{"formula": "In3SbSe6", "sg": "C2/m", "xc": "r2SCAN+rVV10", "atomic volume [Å3/atom]": 26.5}
{"formula": "Na28Li4Cu", "sg": "P4mm", "case": "no spin", "xc": "r2SCAN", "atomic volume [Å3/atom]": 34.3}
{"formula": "AcB6", "sg": "Pm-3m", "xc": "PBEsol", "atomic volume [Å3/atom]": 10.4}
{"formula": "Ni(IO3)2", "sg": "P3", "xc": "r2SCAN+U", "atomic volume [Å3/atom]": 14.2}